Formula & Symmetry & System & Method & Result \\
\hline
HfRu3 & Pm-3m & (111) surface & DFT (r2SCAN) & γ$_{surf}$ 2.25 J m⁻² \\
SnInNb$_{2}$ & Cm & - & DFT (r2SCAN) & ΔH$_{f}$ -0.09 eV atom⁻¹ \\